DFT results

rhombohedral ScBiSbInO6 (space group #146) by DFT-HSE06 (remark: doubtful: it includes the strain energy of another functional's geometry) => energy of mixing ΔE_mix (reference states: ScBi2InO6 and ScSb2InO6, both in space group R3) 13.86 meV atom⁻¹